cubic Ca4PoTe3 in #221
functional: WC
remark: doubtful: it includes the strain energy of another functional's geometry
energy of mixing from CaPo and CaTe in the Fm-3m structure: 4.541 meV/atom